Calculated properties

According to AMSET without the carriers' screening of phonons (r2SCAN's bands fitted to HSE06's, with spin-orbit coupling), monoclinic Cu2ZnSiSe3S [Cm, no. 8] has a mobility of holes at 900 K by AMSET of 13 cm²/(V s), a peak power factor with holes at 900 K by AMSET of 27.1 μW/(cm K²), a Seebeck coefficient with 10¹⁹ holes per cm³ at 900 K by AMSET of 505 μV/K, a peak figure of merit with holes at 900 K for an assumed lattice of 1.07, a mobility of holes at 900 K by AMSET along the second-best axis of 10 cm²/(V s) and a rate at which polar phonons scatter holes in the pure crystal at 900 K of 149.6 per ps.

According to AMSET without the carriers' screening of phonons (r2SCAN's bands fitted to HSE06's, with spin-orbit coupling), trigonal BaCu2GeS4 [P3121, no. 152] has a mobility of holes at 900 K by AMSET of 3 cm²/(V s), a peak power factor with holes at 900 K by AMSET of 4.6 μW/(cm K²), a Seebeck coefficient with 10¹⁹ holes per cm³ at 900 K by AMSET of 483 μV/K, a peak figure of merit with holes at 900 K for an assumed lattice of 0.36, a mobility of holes at 900 K by AMSET along the second-best axis of 4 cm²/(V s) and a rate at which polar phonons scatter holes in the pure crystal at 900 K of 270.3 per ps.

At the AMSET without the carriers' screening of phonons (r2SCAN's bands fitted to HSE06's, with spin-orbit coupling) level, tetragonal Ga2MoO6 [P42/mnm, no. 136] (temperature: 900, bands: hse06, carriers: holes, doping: 19) shows a mobility of holes at 900 K by AMSET of 1 cm²/(V s), a mobility of holes at 900 K by AMSET along the second-best axis of 1 cm²/(V s), a share of polar phonons in the pure crystal's scattering of holes at 900 K of 100 %, a rate at which polar phonons scatter holes in the pure crystal at 900 K of 780.1 per ps, a mobility with 10¹⁹ holes per cm³ at 900 K by AMSET of 1 cm²/(V s) and a conductivity with 10¹⁹ holes per cm³ at 900 K by AMSET of 2 S/cm.

At the AMSET without the carriers' screening of phonons (r2SCAN's bands fitted to HSE06's, with spin-orbit coupling) level, orthorhombic K2GeP2 [Ibam, no. 72] shows a mobility of holes at 900 K by AMSET of 1 cm²/(V s), a peak power factor with holes at 900 K by AMSET of 3.4 μW/(cm K²), a Seebeck coefficient with 10¹⁹ holes per cm³ at 900 K by AMSET of 537 μV/K, a peak figure of merit with holes at 900 K for an assumed lattice of 0.27, a mobility of holes at 900 K by AMSET along the second-best axis of 0.0 cm²/(V s) and a rate at which polar phonons scatter holes in the pure crystal at 900 K of 765.0 per ps.

According to AMSET without the carriers' screening of phonons (r2SCAN's bands fitted to HSE06's, with spin-orbit coupling), rhombohedral Ba4PdO6 [R-3c, no. 167] has a mobility of holes at 900 K by AMSET of 1 cm²/(V s), a peak power factor with holes at 900 K by AMSET of 1.3 μW/(cm K²), a Seebeck coefficient with 10¹⁹ holes per cm³ at 900 K by AMSET of 487 μV/K, a peak figure of merit with holes at 900 K for an assumed lattice of 0.11, a mobility of holes at 900 K by AMSET along the second-best axis of 1 cm²/(V s) and a rate at which polar phonons scatter holes in the pure crystal at 900 K of 1062.0 per ps.

According to AMSET without the carriers' screening of phonons (r2SCAN's bands fitted to HSE06's, with spin-orbit coupling), hawleyite (CdS) (temperature: 900, bands: hse06, carriers: holes, doping: 19) has a mobility of holes at 900 K by AMSET of 5 cm²/(V s), a mobility of holes at 900 K by AMSET along the second-best axis of 5 cm²/(V s), a share of polar phonons in the pure crystal's scattering of holes at 900 K of 92 %, a rate at which polar phonons scatter holes in the pure crystal at 900 K of 345.5 per ps, a mobility with 10¹⁹ holes per cm³ at 900 K by AMSET of 5 cm²/(V s) and a conductivity with 10¹⁹ holes per cm³ at 900 K by AMSET of 8 S/cm.

According to AMSET without the carriers' screening of phonons (r2SCAN's bands fitted to HSE06's, with spin-orbit coupling), rhombohedral Bi3InSe6 [R3m, no. 160] has a mobility of holes at 900 K by AMSET of 8 cm²/(V s), a peak power factor with holes at 900 K by AMSET of 5.9 μW/(cm K²), a Seebeck coefficient with 10¹⁹ holes per cm³ at 900 K by AMSET of 92 μV/K, a peak figure of merit with holes at 900 K for an assumed lattice of 0.27, a mobility of holes at 900 K by AMSET along the second-best axis of 10 cm²/(V s) and a rate at which polar phonons scatter holes in the pure crystal at 900 K of 251.3 per ps.

At the AMSET without the carriers' screening of phonons (r2SCAN's bands fitted to HSE06's, with spin-orbit coupling) level, Ba3Sn2P4 [P21/c] shows a mobility of holes at 900 K by AMSET of 1 cm²/(V s), a peak power factor with holes at 900 K by AMSET of 2.9 μW/(cm K²), a Seebeck coefficient with 10¹⁹ holes per cm³ at 900 K by AMSET of 535 μV/K, a peak figure of merit with holes at 900 K for an assumed lattice of 0.23, a mobility of holes at 900 K by AMSET along the second-best axis of 1 cm²/(V s) and a rate at which polar phonons scatter holes in the pure crystal at 900 K of 479.4 per ps.